First-principles data

crystal	space group	case	method	remark	result
Ta3HfC4	Pm-3m	-	RPBE	doubtful	DOS near EF (about ±0.2 eV) 0.290 states/eV per atom
SnSSe	R3m	-	PBE+D3(BJ)	-	DOS near EF (about ±0.2 eV) 0.324 states/eV per atom; mean Fermi velocity ⟨vF⟩ 5.607 10⁵ m/s
Cu3InO2	R-3m	-	r²SCAN	-	DOS near EF (about ±0.2 eV) 0.076 states/eV per atom
Ir2Co	P-3m1	-	GGA-PBEsol	-	DOS near EF (about ±0.2 eV) 1.067 states/eV per atom; mean Fermi velocity ⟨vF⟩ 4.672 10⁵ m/s; spin polarization near EF -14.94 %; maximum atom-resolved spin moment 1.434 μ_B
HfWO4	Cmmm	on the lattice of WTiO4	RPBE	-	DOS near EF (about ±0.2 eV) 0.592 states/eV per atom
TiLaO2S	P4/mmm	-	GGA-PBE	-	DOS near EF (about ±0.2 eV) 0.388 states/eV per atom
WNbTe4	P-6m2	-	rev-vdW-DF2	-	DOS near EF (about ±0.2 eV) 0.594 states/eV per atom
Ni2CoFeB2	Fmm2	-	GGA-PBEsol	-	DOS near EF (about ±0.2 eV) 0.955 states/eV per atom; spin polarization near EF -35.46 %; maximum atom-resolved spin moment 1.764 μ_B